1. MgSn₂Bi₂ (Cmc2₁): r2SCAN, intrinsic part, bands filled at 300 K r2SCAN SHC 377 ħ/e S/cm, σSH (r2SCAN, spin ∥ spin current) 56 ħ/e S/cm
2. HfGe (Pnma): r2SCAN, intrinsic part, bands filled at 300 K r2SCAN SHC -1236 ħ/e S/cm, σSH (r2SCAN, spin ∥ spin current) 179 ħ/e S/cm
3. TaZnAl (Amm2): r2SCAN, intrinsic part, bands filled at 300 K r2SCAN SHC -757 ħ/e S/cm